When a Ga atom (bonded to 4 O; 2.46 Å from the defect) at interstitial H (charge +1; as a hydroxyl; nearest metals Ga at 2.4 Å, Ga at 2.5 Å, Zn at 2.5 Å, Ga at 2.6 Å and Ga at 3.4 Å) in amorphous GaZnO_x (Ga/Zn = 2/1) is calculated with LAK on r2SCAN geometries (remark: such values missed their lab check; a learned potential made the glass; includes a lasting rearrangement of the glass), the ⁷¹Ga quadrupolar coupling constant C_Q is 8.2 MHz.